Calculated properties

crystal & system & method & remark & result \\
\hline
c-CCHCHCHCH on RuAl(110) with mixed Al/Ru termination & - & RPBE//rev-vdW-DF2 & the same calculation in rev-vdW-DF2 missed its lab check & formation energy with CH₄(g) and H₂(g) as reference states 6.48 eV \\
reaction C2H2* → 2 CH* on Al/Cu-terminated θ-CuAl2(101) & - & rev-vdW-DF2 & the saddle has no imaginary mode on a rigid slab & length of the breaking C-C bond at the TS 2.29 angstrom; net charge on the adsorbate at the saddle point (Bader partitioning) -2.68 e; zero-point energy correction to the forward activation energy -0.11 eV \\
(001)-oriented monoclinic ZrO₂ after surface hydroxylation (7.5 × 10¹⁴ OH/cm² in bridging sites) & C atom (in C9H21O3Ti; bonded to H, O and 2 C; one of 3 alike) of the adsorbed product of the step O-H* + Ti(OiPr)4 → O-Ti(OiPr)3* + iPrOH, surface coverage 0.93 nm⁻² & PBEsol ΔSCF on r2SCAN+rVV10 geometries & not checked against measurements; the product may have lower forms & core-level C 1s binding-energy shift (relative to C bonded to H, O and 2 C in gaseous Ti(OiPr)4) -0.44 eV \\
amorphous Ga-Zn oxide (Ga:Zn = 5:1) & Ga atom (with a share of the trapped electrons; neighbours O at 1.85, 1.86 and 1.90 Å; nearest metal Ga at 2.39 Å; 3.2 Å from the defect) at interstitial H (charge -1; as a hydroxyl; nearest metals Ga at 2.5 Å, Ga at 2.5 Å, Ga at 2.5 Å, Zn at 2.6 Å and Ga at 3.2 Å) & LAK on r2SCAN geometries & such values missed their lab check; a learned potential made the glass; metals trap two of the electrons & ⁷¹Ga NMR quadrupolar coupling parameter C_Q -23.2 MHz; quadrupolar asymmetry parameter ηQ 0.69 \\
Al(CH3)3 adsorbed on Rh(111) precovered with 1.3 hfac per nm² & 1.57 nm² cell, hfac: hexafluoroacetylacetonate & optB88-vdW//rev-vdW-DF2 & the same calculation in rev-vdW-DF2 missed its lab check on clean surfaces; an adsorbed state may be short-lived & surface binding energy of the adsorbate, Eb (negative if bound) -2.38 eV \\
HfSSe(S-Hf-Se)/HfS₂ in AbC BcA stacking, HfSSe on top and its atoms listed from the bottom & stacking written from the bottom layer up, anion sites capitalized, lattice mismatch fully accommodated by strain & optB86b-vdW & not checked against measurements; sensitive to the choice of valence shells & E − E(AbC AbC) 25.11 meV per unit cell; d_int (distance between the layers' facing atomic planes) 3.099 angstrom \\
bare NiSi(010), in the setting Pnma, whose b is the shortest axis & C atom (bonded to 3 H and N; one of 8 alike) of intact adsorbed Sn(NMe2)4, coverage 0.44 per nm² & r2SCAN on r2SCAN+rVV10 geometries & the thin slab distorts; the surface is metastable, as it has a lower form; at best metastable, as a reacted form is lower & ground-state Bader charge of C 0.36 e; peak-to-peak variation of the initial-state carbon 1s shift among like atoms 0.34 eV \\
bilayer of BiTeCl (Te-Bi-Cl from the bottom) sliding from AbC AcB to AbC BaC stacking & stacking listed bottom to top, anions in uppercase & optB86b-vdW & not checked against measurements & lattice parameter fixed to that of the isolated monolayer 4.236 angstrom; electrostatic potential step change (top − bottom, in vacuum) 43.8 mV; 2D ferroelectric polarization (half the magnitude of the out-of-plane dipole change per area on switching) 0.194 pC/m \\
InP & phosphorus-phosphorus pair (P_{In}–P_{In}), charge -1, spin 1/2, about C1 symmetry, nucleus: In with 4 P at 2.54 to 2.66 Å, 4.39 Å from the atom with the most spin & DFT-HSE06 & this charge is never the stable one & integrated spin magnetization in the atom's Voronoi volume 0.035 electrons; site-projected net spin of s character (PAW sphere) 0.010 electrons; spin-up minus spin-down p occupation in the atom's PAW sphere 0.009 electrons; d contribution to the site's PAW-sphere spin magnetisation 0.005 electrons \\
the reaction Ti(CH3CH(CH3)O)4* → Ti(CH3CH(CH3)O)3* + CH3CH(CH3)O* on Si-terminated C54-TiSi2(111) precovered with 4.4 I per nm² & 1.82 nm² cell & harmonic transition-state theory on r2SCAN+rVV10//rev-vdW-DF2 & the same calculation in rev-vdW-DF2 missed its lab check on clean surfaces' barriers; the surface itself rearranges; the layer rearranges into a higher form than its reference, and a lower one may exist; only an estimate, as no saddle converged; may be too fast, as any rise to the separated fragments isn't counted & log10(kf/s⁻¹) at 200 °C -0.7; log10(kf/s⁻¹) at 300 °C 1.0; log10(kf/s⁻¹) at 400 °C 2.2 \\
gaseous Ta(OMe)5 & name: pentamethoxotantalum & binary-encounter-Bethe (BEB) theory on G0W0 levels//ωB97X-D3(BJ) & not checked against measurements & maximum total electron-impact ionization cross section 29.6 Å²; electron energy at which the ionization cross section peaks 82 eV \\
amorphous mixed oxide of indium, gallium and zinc in the atomic proportions 1:1:4 & O atom (bonded to 1 Ga and 2 Zn; to 1 Ga and 3 Zn without the defect; 2.70 Å from the defect) at an O vacancy holding one H (charge +1; as H on metal; the missing O was bonded to 2 Ga and 2 Zn; nearest metals Ga at 1.8 Å, Ga at 1.9 Å, Zn at 2.5 Å, Zn at 2.7 Å and Zn at 3.3 Å) & DFT-r2SCAN & not checked against measurements; a learned potential made the glass; includes a lasting rearrangement of the glass; without the cell's charged background, about 0.2 eV higher per unit of positive charge; with the core hole its sign may differ & O 1s binding energy shift in the initial-state approximation, relative to the O mean in the pristine film -0.04 eV; change in the atom's initial-state O 1s binding energy on introducing the defect -0.02 eV \\